Calculations on the Σ35 (513)[11-2] symmetric tilt grain boundary in fcc Cu with RPBE (remark: the same calculation in r2SCAN missed its lab check) yield a grain boundary energy per unit area of 0.644 J m-2.